Simulation summary

MPB, on r2SCAN with the gap of HSE06 run on HfSnO₄ in #13 finished: minimum pitch between two waveguides at 532 nm = 947 nm
MPB, on r2SCAN with the gap of HSE06 run on double perovskite strontium magnesium tungstate in #87 finished: minimum pitch between two waveguides at 532 nm = 887 nm